Simulation summary

formula & symmetry & theory & result \\
\hline
GaGeAsSe & P3m1 & r2SCAN+rVV10 & electrons per atom (filled shells, Ga 4s) 1.1; band centre from the valence band top (filled shells, Ga 4s) -7.64 eV; electrons per atom (filled shells, Ga 4p) 1.8; electrons per atom (filled shells, Ge 4s) 1.3; band centre from the valence band top (filled shells, Ge 4s) -9.44 eV; electrons per atom (filled shells, Ge 4p) 2.6 \\
Sc$_{2}$Au$_{4}$Al$_{3}$ & Cmce & r²SCAN & field gradient Vzz (Sc) 1.93 ×10²¹ V/m²; field gradient's asymmetry (Sc) 0.68; quadrupole coupling size (Sc) 10.3 MHz; highest NQR line (Sc) 2.09 MHz \\